Calculated properties

* gaseous ScCl2(NiPr2), name: dichloro(diisopropylamido)scandium: ωB97M-V//ωB97X-D3(BJ) ΔE for cation relaxation from the neutral equilibrium structure -0.47 eV, ΔE_relax (anion, neutral geometry → anion geometry) -0.86 eV
* gaseous MoO2(NH2)(iPr-amd), name: amido(N,N'-diisopropylacetamidinato)dioxomolybdenum: ωB97M-V//ωB97X-D3(BJ) ΔE for cation relaxation from the neutral equilibrium structure -0.30 eV, ΔE_relax (anion, neutral geometry → anion geometry) -0.97 eV
* gaseous Ag(MeCp), name: (methylcyclopentadienyl)silver: ωB97M-V//ωB97X-D3(BJ) ΔE for cation relaxation from the neutral equilibrium structure -0.38 eV
* gaseous RhCp(CO)(thf), name: carbonyl(cyclopentadienyl)(tetrahydrofuran)rhodium: ωB97M-V//ωB97X-D3(BJ) ΔE for cation relaxation from the neutral equilibrium structure -0.41 eV
* gaseous NbCl5(py), name: pentachloro(pyridine)niobium: ωB97M-V//ωB97X-D3(BJ) ΔE for cation relaxation from the neutral equilibrium structure -0.89 eV, ΔE_relax (anion, neutral geometry → anion geometry) -0.40 eV
* gaseous NMe2, name: dimethylaminyl radical: ωB97M-V//ωB97X-D3(BJ) (remark: spin-contaminated) energy of the rearranged cation relative to the cation at the neutral geometry -3.82 eV